DFT results

* La2Ag2O5 in C2/m: PBEsol DOS near EF (about ±0.4 eV) 0.223 states/eV per atom
* Cu4Zn5 in I4/mmm, No. 139, Hg_{Zn} center (next to 6 Cu and 6 Zn), 1 in 15: LDA DOS near EF (about ±0.4 eV) 0.230 states/eV per atom